Simulation summary

crystal; symmetry; system; theory; result
Sc2OCl3; C2/m, #12; -; r2SCAN+rVV10; "layer thickness between outermost nuclei 5.12 Å; layer spacing in the crystal 7.38 Å; shortest contact between layers 3.38 Å"
ordered Cd0.5Zn0.5Te; R3m, #160; Li(Zn), at the defect's most favorable μ limit; r2SCAN+rVV10 with HSE06 band edges; formation energy with Fermi level in mid gap -0.09 eV